adsorbate-free Mo(110) surface, ordered monolayer of the alkyne C20H38 (R-C≡CH → RCC* + ½ H2, R = octadecyl), packing density 4.09 molecules/nm², 2 per supercell by rev-vdW-DF2 (remark: this kind of calculation missed its lab check) → film thickness from the topmost atom of the uncoated substrate to the topmost atom of the monolayer, ignoring hydrogen 19.0 angstrom
thermally driven Ru ALD on the Ru(0001) substrate from the acetylacetonate precursor Ru(acac)2(CO)2 with subsequent O2 and final CH3OH doses, doses: 10 Pa for 2 s then 100 Pa for 10 s then 100 Pa for 10 s, with 5 s purges, acac: acetylacetonate by a mean-field microkinetic model on r²SCAN+rVV10//rev-vdW-DF2 (worse than guessing on published processes) (remark: this model missed its lab check; the model has no sink for the precursor's carbon, so any that stays limits growth; self-limited growth) → net Ru atom uptake per ALD cycle at 100 °C 0.24 atoms/nm², net Ru atom uptake per ALD cycle at 200 °C 0.39 atoms/nm², net Ru atom uptake per ALD cycle at 300 °C 1.9 atoms/nm², net Ru atom uptake per ALD cycle at 400 °C 1.2 atoms/nm²
amorphous In-Ga-Zn-O (In:Ga:Zn = 2:1:1), In atom (bonded to 6 O; 2.89 Å from the defect) at interstitial H (charge -1; as a hydroxyl; nearest metals Ga at 2.5 Å, Ga at 2.6 Å, In at 2.7 Å, In at 2.7 Å and In at 2.8 Å) by HSE06 on r²SCAN geometries (remark: such values missed their lab check, which had only other elements; a learned potential made the glass; metals trap two of the electrons, and in HSE06 such forms are almost never as stable as charge +1; includes a lasting rearrangement of the glass) → nuclear quadrupole interaction constant C_Q(¹¹⁵In) 213 MHz
Si-Si bond cleavage in SiH2(OH)-SiH(SiH3)2 (a cluster model of silicon) by HF2⁻ in aqueous solution, 1 M etchant, 3 more waters treated explicitly, associative channel by LC-ωPBE-D3(BJ)/SMD//B3LYP-D4 (remark: this method missed its lab check) → free energy of activation ΔG_act (25 °C, max. rise from reactants or any prior minimum) 66.4 kJ/mol, lg(k/s⁻¹) per bond from Eyring theory at 25 °C and c(etchant) = 1 mol/L 1.2